formula, case, method, remark, result
Mg_2 cluster on monolayer WSe2, without surface reaction, rev-vdW-DF2, "the same calculation in r2SCAN+rVV10 missed its lab check; the heaped form may be barely stable, or a saddle", energy of the heaped or upright form less the flat-lying form 0.29 eV
a-SiO2 (4.1 OH/nm²), "reaction O-H* + Ru(chd)(CO)3 → O-Ru(CO)3(chd·H)* (Ru(chd)(CO)3 = tricarbonyl(1,3-cyclohexadiene)ruthenium), at a gas pressure of 10 Pa, in a 1.45 nm² simulation cell", transition-state theory on optB88-vdW//r2SCAN+rVV10, "r2SCAN+rVV10 missed its lab check on sticking probabilities; an approximate top, which may be no true saddle; one patch of a glass that a learned potential made; the slab has a lower form", "Arrhenius activation energy for reaction from the adsorbed state (250 °C) 0.71 eV; common logarithm of the forward reaction rate coefficient (per second, from the adsorbed state) at 250 °C 6.5; log10 of the reverse rate constant in s⁻¹ at 250 °C 9.5; log10(r_fwd / s⁻¹) per site at 250 °C, reverse reaction neglected 1.9"